Calculated properties

compound & symmetry & method & bulk resistivity times mean free path along the axis where the product is largest [×10⁻¹⁶ Ω m²] & spin polarization P of the electric current [%] \\
\hline
Y3Co4Ge4 & #71 & DFT (r2SCAN) & 35.6 & 20 \\